First-principles data

r2SCAN+rVV10//rev-vdW-DF2 run on CCHCHCO* → CCHCHC* + O* on Ir(100) (remark: not checked against measurements) finished: reaction energy with each species adsorbed separately = -0.03 eV
HSE06 ΔSCF on r2SCAN geometries run on amorphous ternary oxide containing gallium and zinc in a mole ratio of 1 to 2, O atom (of a hydroxyl; neighbours Zn at 1.99 Å (which has 4 O), Zn at 2.01 Å (4 O), Zn at 2.03 Å (5 O); H at 0.985 Å; 0.99 Å from the defect) at interstitial H (charge +1; as a hydroxyl; nearest metals Zn at 2.4 Å, Zn at 2.4 Å, Zn at 2.4 Å, Ga at 2.6 Å and Zn at 2.8 Å) (remark: a learned potential made the glass; includes a lasting rearrangement of the glass; without the cell's charged background, about 0.2 eV higher per unit of positive charge) finished: XPS chemical shift ΔE_b of the O 1s level relative to its mean in the defect-free film = 0.77 eV